DFT results

a-InGaZnO₄ (cooling rate 270 K/ps), Ga atom (bonded to 5 O at 1.88 to 2.02 Å), defect-free, quenched sample 4; HSE06 on r2SCAN geometries (remark: such values missed their lab check; a learned potential made the glass); quadrupole coupling C_Q of ⁷¹Ga: -17.6 MHz
Ga₂O₃ in the amorphous state, Ga atom (bonded to 4 O; to 5 O without the defect; 3.68 Å from the defect) at interstitial H (charge -1; as a hydroxyl; nearest metals Ga at 2.0 Å, Ga at 2.5 Å, Ga at 2.5 Å, Ga at 3.1 Å and Ga at 3.7 Å); LAK on r2SCAN geometries (remark: such values missed their lab check; a learned potential made the glass; metals trap two of the electrons, and in HSE06 such forms are almost never as stable as charge +1); quadrupole coupling C_Q of ⁷¹Ga: 19.1 MHz